Q: What does r²SCAN give for IrPd3Ge4 (Pm)?
A: The energy of formation is -0.43 eV per atom.